Simulation summary

TaCu$_{3}$SeS$_{3}$ in R3m, rhombohedral was studied in LDA (remark: doubtful: it includes the strain energy of another functional's geometry), where its ΔH$_{mix}$ relative to Cu$_{3}$TaSe$_{4}$ (P$\bar{4}$3m) and Cu$_{3}$TaS$_{4}$ (P$\bar{4}$3m) equals -4.791 meV atom⁻¹.